{"formula": "In3Al2P4Sb", "sg": "Imm2, #44", "xc": "r2SCAN meta-GGA", "atomic volume [A^3/atom]": 25.2}
{"formula": "InGa2AsSb2", "sg": "Cm, #8", "xc": "DFT (PBEsol)", "atomic volume [A^3/atom]": 28.3}
{"formula": "AlB2N3", "sg": "P-4m2, #115", "case": "(001) plane strained biaxially by +1%", "xc": "HSE06 hybrid DFT", "atomic volume [A^3/atom]": 7.3}
{"formula": "Ta2CrMn2Co", "sg": "C2/m, #12", "xc": "DFT (PBEsol)", "atomic volume [A^3/atom]": 12.7}